Ce3CmV4O16 (C222) by r2SCAN+U → formation energy per atom -3.18 eV/atom
CsHI4 (P-1) by r2SCAN+rVV10 → formation energy per atom -0.60 eV/atom
Mg2PdAl3 (R-3m) by r2SCAN meta-GGA → formation energy per atom -0.37 eV/atom
Ag2MnBr5 (Cm) by r2SCAN+U+rVV10 → formation energy per atom -0.63 eV/atom
Ba4Fe3S6F4 (Pnma) by r2SCAN meta-GGA → formation energy per atom -2.33 eV/atom
KLiSnF6 (P-31c) by r2SCAN meta-GGA → formation energy per atom -2.98 eV/atom
La3SbTe2 (Immm) by r2SCAN+rVV10 → formation energy per atom -1.77 eV/atom
LaRuZn11 (C2/m) by r2SCAN meta-GGA → formation energy per atom -0.22 eV/atom
AgCoScCl6 (P-31c) by r2SCAN+U → formation energy per atom -1.56 eV/atom
PbCu2MnCl8 (P-1) by r2SCAN+U+rVV10 → formation energy per atom -1.03 eV/atom
MnGa2SbO8 (Cmmm) by r2SCAN+U → formation energy per atom -1.77 eV/atom
Na2MgUTe4 (P2/m) by r2SCAN+rVV10 → formation energy per atom -1.08 eV/atom
Ca2RuAl3 (R-3m) by r2SCAN meta-GGA → formation energy per atom -0.38 eV/atom
Co5Ir2 (C2/m) by r2SCAN meta-GGA → formation energy per atom 0.04 eV/atom
Mn2Fe (Cmcm) by r2SCAN meta-GGA → formation energy per atom 0.04 eV/atom
Ti4TaAl3 (P4/mmm) by r2SCAN meta-GGA → formation energy per atom -0.34 eV/atom
EuAl (Pmmn) by r2SCAN meta-GGA → formation energy per atom -0.35 eV/atom
YPd5Te (P4/mmm) by r2SCAN meta-GGA → formation energy per atom -0.64 eV/atom
K3Th2PuSe6 (C2/m) by r2SCAN+rVV10 → formation energy per atom -1.82 eV/atom
RbRhIO6 (P312) by r2SCAN meta-GGA → formation energy per atom -0.83 eV/atom
La2Ir4InSb3 (P-4m2) by r2SCAN meta-GGA → formation energy per atom -0.73 eV/atom
Li2CuP4O12 (P-1) by r2SCAN+U → formation energy per atom -2.32 eV/atom
HfZn2Sn (P4/mmm) by r2SCAN meta-GGA → formation energy per atom -0.22 eV/atom
ZnSnSi4O10 (P4/ncc) by r2SCAN meta-GGA → formation energy per atom -2.56 eV/atom